Calculated properties

formula  case  functional  remark  change in ionisation energy from the bare film (from the bulk band edge, mean of both faces) [eV]
freestanding (011)-oriented monoclinic HfO₂ (P21/c) thin film with a thickness of 8 cation layers  with 3 NH in place of 3 O per face in a 37 Å² surface unit cell  one-shot HSE06 on r²SCAN+rVV10 orbitals and geometries  not checked against measurements; sensitive to the arrangement of H  -0.76
freestanding (001)-oriented monoclinic ZrO₂ (P21/c) thin film with a thickness of 6 cation layers  surface loading of 2 NH₃ for every 27 Å² of each face  one-shot HSE06 on r²SCAN+rVV10 orbitals and geometries  not checked against measurements; sensitive to the arrangement of H  -2.96